First-principles data

a shorted capacitor of polar (Pca21) Hf0.5Zr0.5O2 (001) between Ti-ended TiN(111) electrodes, 8 cation planes thick, ordered alloy, rock-salt TiN strained to fit the film, abrupt single-domain model, polarization counted from cubic fluorite, with Zr in place of all the outermost cations at its top interface, polarized toward the top interface, at the interface that the polarization points toward by r2SCAN+rVV10 (remark: not checked against measurements; the film reconstructed here) => height of the first electrode layer above the film's outermost cations 2.58 Å, first-layer buckling of the electrode 0.29 Å, Q_Bader/A of the electrode's nearer half 5.73 e/nm², mean Bader charge q_Bader of the film's outermost O -1.42 e, maximum height of the film's O atoms above its outermost cation plane 1.50 Å
wurtzite ZnO (space group P63mc), Ag on Zn's site next to a vacancy of O, net spin 1 μB at charge 0 and 0 μB at charge -1 by HISS (remark: one charge is never the lowest (negative U); such values missed their lab check) => vertical PL energy, conduction band electron captured by the defect at q = 0 0.25 eV, vertical photoionization energy for electron emission from charge state -1 2.16 eV, vertical emission energy for radiative hole capture at charge state -1 1.30 eV, vertical optical ionization energy, hole to the valence band, initial charge state 0 3.21 eV
TaAs (tantalum monoarsenide) (space group No. 109), suspended (001)-oriented film, 0.59 nm in thickness,, asymmetric slab of 4 atomic layers, ordered H adlayer (8.4 atoms/nm²) on the Ta-terminated top surface by r2SCAN meta-GGA (remark: magnetic here, unlike the bulk, perhaps spuriously; functionals differ widely on its moments) => N(E_F) per atom of the conductor 0.349 states/(eV atom)
splitting of surface-bound H2O2 into surface-bound OOH and H on the molybdenum (110) surface already carrying 2.3 ethylcyclopentadienyl ligands per square nanometer, surface cell area 1.75 nm² by RPBE//rev-vdW-DF2 (remark: only an estimate, as no saddle converged; the clean surface's cell may differ in width; the clean surface's value is doubtful) => transition-state destabilization relative to the clean surface, both energies referenced to the gas (positive = less stable) 0.67 eV
4H-carborundum, (Cl_C–C_Si) defect complex, hexagonal C site plus cubic (k) Si site, M(q = +1) = 0 μ_B, M(q = 0) = 1 μ_B by DD-r2SCAN (remark: such values missed their lab check) => ΔE_rel at q = +1, initial geometry q = 0 0.79 eV, dimensionless Huang–Rhys coupling constant S for the defect relaxing in charge state +1 from its charge 0 geometry 14, effective phonon energy at charge +1, +1/0 configuration coordinate 52 meV, ΔE_rel at q = 0, initial geometry q = +1 0.64 eV, dimensionless Huang–Rhys coupling constant S for the defect relaxing in charge state 0 from its charge +1 geometry 12, effective phonon energy at charge 0, +1/0 configuration coordinate 48 meV
gaseous GaCl2(NHtBu), name: (tert-butylamido)dichlorogallium by binary-encounter-Bethe (BEB) theory on G0W0 levels//ωB97X-D3(BJ) (remark: not checked against measurements) => peak position of the electron-impact ionization cross section 74 eV
a-SiO2 (4.1 OH/nm²), W atom (in Cl4W; bonded to 4 Cl, and to 2 O of the surface) of the adsorbed product of the step O-H* + O-WCl5* → (O)2WCl4* + HCl (earlier: WCl6 binds at O-H and loses Cl as HCl), surface coverage 0.69 nm⁻² by r2SCAN on r2SCAN+rVV10 geometries (remark: one small patch, and a learned potential made the glass; the surface is metastable, as it has a lower form; the product may have lower forms) => atoms-in-molecules (AIM) charge on W in the ground state 2.75 e
a-In–Ga–Zn–O with cation ratio In:Ga:Zn = 1:1:4, Ga atom (with a share of the trapped electrons; neighbours O at 1.89, 1.92 and 1.92 Å; nearest metal Zn at 2.57 Å; 1.57 Å from the defect) at an O vacancy (charge 0; the missing O was bonded to 1 In, 1 Ga and 2 Zn; nearest metals Ga at 1.6 Å, Zn at 1.7 Å, In at 2.1 Å, Zn at 2.6 Å and Ga at 3.3 Å) by r2SCAN meta-GGA (remark: a learned potential made the glass) => excess s-electron population in the atomic sphere over that of the same atom in the absence of the defect 0.09